First-principles data

Sc at the Σ5 [001] symmetric tilt grain boundary with (210) boundary plane in fcc Ir, solute coverage of 1.21 nm⁻² by DFT-PBEsol (remark: the same calculation in r2SCAN missed its lab check) -> solute segregation energy from its most stable site in bulk Ir to the most favourable segregation site (negative for exothermic segregation) -0.81 eV